With DFT-r2SCAN, we obtain for SrZrSb2O8 in Cmmm a harmonic average of the effective mass of holes over crystal directions of 2.747 m0, a Hill shear modulus of 77.03 GPa, a Hill-averaged Young's modulus of 200.6 GPa, a ν_VRH of 0.302, a longitudinal wave velocity of the polycrystalline aggregate of 6.895 km s⁻¹ and a S-wave velocity of the polycrystalline material of 3.672 km s⁻¹. Calculations on trigonal KLiMnCl6(11-20) surface in P312, No. 149 (6.2 Å thick layer) with DFT-HSE06 yield a mean NN distance of 2.411 Å, a film thickness (nucleus to nucleus) of 5.758 Å and a minimum interatomic distance of 2.221 Å. Calculations on a Ce-on-Nb substitution (Ce_Nb) in β-niobium hemicarbide in P-31m, No. 162 (1-in-18 replacement) with optB86b-vdW (remark: doubtful: it includes the strain energy of another functional's geometry) yield a ΔE_sub of 2.27 eV. With HSE12, we obtain for a (110) film of CaPdBi (about 7 Å thick, with La for the outermost Ca) a computed energy gap of 0.00 eV.